DFT results

Measurements on unstrained Mg2Si (cubic, Fm-3m) find a band gap of 0.77 eV.
Task: estimate the r2SCAN0 result for antifluorite magnesium silicide (+3% biaxial strain in the (110) plane).
Answer: calculated energy band gap 1.15 eV

Task: estimate the HSE06 result for tetragonal AgAu2CuIn2 [#115].
Answer: calculated energy band gap 0.00 eV

Task: estimate the HISS+SOC result for rhombohedral AlGaMg3Se6 [#160] (+1.5% uniaxial strain along [1-100]).
Answer: calculated energy band gap 0.72 eV

Measurements on unstrained HfN (Fm-3m) find a band gap of 0 eV (a metal, no gap).
Q: What does HSE06 give for rock-salt hafnium nitride (+2.4% uniaxial strain along [111], other dimensions held)?
A: The calculated energy band gap is 0.00 eV.